When KLa2Mg4O8Rb (I4/mmm) is calculated with DFT-PBEsol (remark: doubtful: the cell and its end members may not have kept one structure), the mixing enthalpy with respect to P4/mmm KLaMg2O4 and P4/mmm RbLaMg2O4 is 2.474 meV per atom.